| Compound | Space group | System | Method | Remark | Result |
|---|---|---|---|---|---|
| dissociation of Al(N(CH₃)₂)I* into AlI* and N(CH₃)₂* on Al/Sc-terminated Al₃Sc(111) | - | - | harmonic transition-state theory on optB88-vdW//rev-vdW-DF2 | the same calculation in rev-vdW-DF2 missed its lab check on barriers | base-10 logarithm of the forward reaction rate constant in s⁻¹ at 200 °C 6.2; base-10 logarithm of the forward reaction rate constant in s⁻¹ at 300 °C 7.5; base-10 logarithm of the forward reaction rate constant in s⁻¹ at 400 °C 8.4; log10 of the reverse reaction rate per site in s⁻¹ at unit coverages and 300 °C 10.7 |
| hydroxylated anatase TiO₂(001) at a terminal OH coverage of 4.7 nm⁻² | - | N atom (in C8H25HfN4; bonded to H, 2 C and Hf) of reacted Hf(NMe2)4 (turned into C8H25HfN4 (with H from the slab, on O and Ti)), adsorption density 0.78 nm⁻² | PBEsol ΔSCF on r2SCAN+rVV10 geometries | its lab check passed, but had no case like this; the real surface's full reconstruction is left out; other products may be lower | EB(N 1s) (adsorbate-free surface E_vac = 0, calibrated to one experimental line) 405.15 eV |
| amorphous-phase InGaZnO₄ | - | In atom (neighbours O at 2.08, 2.14, 2.18, 2.19 and 2.27 Å; H at 1.90 Å; nearest metal Ga at 2.98 Å; 1.9 Å from the defect) at an O vacancy holding two H (charge 0; as two H on metals; the missing O was bonded to 3 In and 1 Zn; nearest metals In at 1.8 Å, Zn at 2.0 Å, In at 2.2 Å, In at 2.6 Å and Ga at 3.5 Å) | HSE06 on r2SCAN geometries | such values missed their lab check, which had only other elements; a learned potential made the glass; includes a lasting rearrangement of the glass | ¹¹⁵In quadrupolar coupling constant C_Q -160 MHz; electric-field-gradient (EFG) asymmetry η 0.62 |
| one Ca atom on free-standing graphene with a six-atom hole (one ring) whose 6 rim atoms are replaced by O | - | - | RPBE on r2SCAN+rVV10 geometries | the same calculation in r2SCAN+rVV10 missed its lab check | maximum binding energy over all sites, relative to the free atom (positive = bound) 1.27 eV; ΔE_min (ref. adatom on pristine sheet) -0.91 eV |
| 180° ferroelectric domain wall lying in the (112̄0) plane of wurtzite Al₀.₈₇₅La₀.₁₂₅N | - | inversion domain boundary of armchair type, one random atomic arrangement on 240 sites, no configurational averaging | PBEsol on r2SCAN+rVV10 geometries | not checked against measurements | areal energy density of the domain wall 249 mJ/m²; average barrier to domain-wall displacement by one step with the wall constrained to stay planar 235 mJ/m² |
| α-Al2O3 | R-3c | C on Al's site, charge +3, spin 1, about C1 symmetry, nucleus: O with 4 Al at 1.87 to 2.06 Å, 2.44 Å from the atom with the most spin | r2SCAN on HSE06 geometries | the sign means little, as η is near 1 | ¹⁷O NQCC -1.39 MHz |
| 4H-SiC | P63mc | Cl on C's site next to N on C's site, 4H polytype, charge +2, on the C site with 4 Si at 1.88 to 1.90 Å, atom: Si with 1 N at 1.78 Å, 2 C at 1.89 Å and 1 Si at 2.33 Å, 1.8 Å from the defect | r2SCAN ΔSCF | such values missed their lab check; the frozen core may make Si's shifts 10 to 20% too large | Si 2p XPS chemical shift vs. the equivalent site in the defect-free crystal 0.41 eV; ΔEB(Si 2p) relative to the perfect-crystal Si site average 0.39 eV; initial-state contribution to the Si 2p core-level shift relative to the same site in the perfect crystal 0.58 eV; final-state relaxation contribution to the Si 2p BE shift from the perfect-lattice value at the same site -0.17 eV |
| the reaction Co(tmeda)Cl2(g) + 8/3 SiH4(g) → CoSi2(s) + tmeda(g) + 2/3 SiHCl3(g) + 5 H2(g) | - | tmeda: tetramethylethylenediamine | optB88-vdW//rev-vdW-DF2 | this method missed its lab check, putting depositions too far uphill | electronic energy of reaction -2.25 eV; ΔG_rxn (200 °C, each gas at 1 bar) -3.94 eV; ΔG_rxn (300 °C, each gas at 1 bar) -4.24 eV; ΔG_rxn (400 °C, each gas at 1 bar) -4.56 eV |